Computed values

gallium antimonide (GaSb) (F-43m), sheared along [11-2] on (111) with all other stress components relaxed to a constant 2 GPa hydrostatic tension, stress and strain in excess of their hydrostatic values | DFT (r2SCAN) | Ga-Sb bond length (most elongated bond of this type) under a shear strain of 38.5%: 2.795 Å | Ga-Sb bond length (most elongated bond of this type) under a shear strain of 42%: 2.806 Å | Ga-Sb bond length (most elongated bond of this type) under a shear strain of 45.5%: 2.819 Å